monoclinic Gd2 O7 Si2 (C2/m), +1.5% isotropic strain within the (100) plane / mTASK / total magnetic moment per atom: 1.27 μB per atom
tetragonal C2 Ge1 Si2 Sn1 (I-4m2) / OFR2 / cell volume per atom: 15.4 Å³ per atom
Sc4SiSe3 (I4/mmm) / PBEsol (remark: without LO-TO splitting) / top zone-centre optical mode: 360 cm^-1
tetragonal Fe1 Pd1 Pt1 Ta1 (I-4m2) / LDA / E_form: -0.39 eV atom⁻¹